Computed values

- CaMgAl4 in F-43m, neutral Mg-on-Al antisite, 48-atom cell, from the pure elements: optB88-vdW (remark: doubtful: it includes the strain energy of another functional's geometry) formation energy 0.21 eV
- YSc$_2$In$_3$N$_6$ in Pmm2, Cd atom occupying an In lattice site (Cd$_{In}$) (site 1 of 3), 1 out of 6: optB88-vdW (remark: doubtful: it includes the strain energy of another functional's geometry) substitution energy 1.48 eV
- Ti3WIr2, (110) film, about 9 Å thick ({110} on the underlying cubic axes), with Co for the outermost Ir: DFT-PBEsol density of states within about 0.2 eV of the Fermi level 1.027 states/eV per atom
- HfV$_2$Mo$_3$Si$_3$ in Amm2: MACE-MPA-0 (machine-learned potential) volume 15.0 Å³ per atom
- FeCo2Ni in P4mm, (110) surface, 7.0 Å film: hybrid DFT (HSE06) (remark: doubtful: it includes the strain energy of another functional's geometry) surface energy 1.83 J/m²
- ordered AlAs$_{0.6}$Sb$_{0.4}$(010) slab in Cm, 8.3 Å slab: MS2 ionization potential 5.40 eV
- ZrPtS$_3$Te in P3m1, neutral S on the Te site (S$_{Te}$), 24-atom host supercell, chemical potentials taken from the elemental phases: PET-OMat-S (machine-learned potential) (remark: doubtful: it includes the strain energy of another functional's geometry) formation energy -0.42 eV
- VSn(001) slab in I4/mmm, 14.8 Å slab: DFT (r2SCAN) work function 4.46 eV
- ordered MoSe$_{1.5}$Te$_{0.5}$ in C2/m, isolated sheet, 1-layer slab: optB88-vdW (remark: doubtful) electron affinity 4.25 eV
- ordered In$_{0.8}$Ga$_{0.2}$As$_{0.8}$Sb$_{0.2}$(100) slab in I$\bar{4}$m2, 8.6 Å slab: hybrid DFT (HSE06) ionization potential 5.01 eV
- Ba$_2$Au in I4/mmm, neutral vacant Ba site (Vac$_{Ba}$), simulation box of 27 atoms: DFT (r2SCAN) mean outward shift of the defect site's first shell of neighbours -0.041 Å, largest shift of a host atom 1.002 Å
- WCo$_2$Ni(100) slab in I4/mmm, 9.0 Å slab: DFT (r2SCAN) work function 4.82 eV
- Zr$_2$PdNiGe$_4$ in Pm, In atom occupying a Ge lattice site (In$_{Ge}$) (next to 3 Ge, 2 Ni, 2 Pd and 2 Zr), 1 out of 16: HSEsol density of states within about 0.4 eV of the Fermi level 0.235 states/eV per atom
- SrRhAuGa$_2$ in P4/nmm: r2SCAN+D3(BJ)-ATM volume 19.9 Å³ per atom
- V$_2$AgO$_6$(100) slab in P$\bar{1}$, 3.5 Å slab: DFT (r2SCAN) ionization potential 6.61 eV
- SnGe3 in R-3m, neutral Ge-on-Sn antisite, 32-atom cell: DFT-PBEsol density of states within about 0.4 eV of the Fermi level 0.086 states/eV per atom
- Rb2PdBr4Cl2 in I4/mmm, (101) surface, 11.8 Å film: hybrid DFT (HSE06) electron affinity 5.09 eV
- CdAs$_2$(110) slab in Pna2$_1$, 9.9 Å slab: mBEEF theoretical smallest direct gap 1.380 eV
- MnZn$_2$N$_3$(100) slab in Cmc2$_1$, 9.4 Å slab: hybrid DFT (HSE06) (remark: not the ground state) largest spin moment on one atom 1.890 μB
- Ru$_7$Ge$_2$Si$_5$ in P4/mmm, Ga atom occupying a Si lattice site (Ga$_{Si}$) (site 2 of 3), 10% Ga-doped: DFT (r2SCAN) density of states within about 0.4 eV of the Fermi level 0.163 states/eV per atom
- AuSn3Sb2 in I4/mmm, Ge substituting for Sn (next to 4 Au and 2 Sb), 1 in 15: hybrid DFT (HSE06) density of states within about 0.4 eV of the Fermi level 0.389 states/eV per atom
- Sc$_3$GaO in Cmcm: SevenNet-l3i5 (machine-learned potential) lowest optical phonon at the zone centre (negative if imaginary) 73.22 cm⁻¹
- CoAl$_3$(0001) slab in P6$_3$/mmc, 3.7 Å slab: r2SCAN+SOC density of states within about 0.2 eV of the Fermi level 0.658 states/eV per atom, largest spin moment on one atom 0.617 μB, largest orbital moment on one atom, in size 0.011 μB
- MnFePdNi in P3m1: DFT-PBEsol (remark: doubtful) lattice constant a 2.564 Å, lattice constant c 8.125 Å